Calculated properties

| compound | symmetry | method | energy of formation [eV per atom] |
|---|---|---|---|
| Zn2ScPd3 | P4/mmm | r2SCAN | -0.7 |
| Rb3ReH6 | Fm-3m | r2SCAN | -0.1 |